First-principles data

HgSeTeZn (Pmm2, no. 25), +1% (100) biaxial strain by PBE+D3 → volume per atom 28.9 Å³/atom